DFT results

When ordered Sc0.25Al0.75N in P3m1 (+0.5% biaxial strain in the (0001) plane) is calculated with LDA, the volume is 11.2 Å3/atom.
We ran HSE06 on Ag2GeMoN4 in I-4 (on the lattice of Na2GeMoN4) and found that its calculated energy band gap is 2.02 eV.